According to G₀W₀@r2SCAN, RbAs₄O₆I (space group P6/mmm, hexagonal) has a calculated G0W0 band gap of 4.57 eV.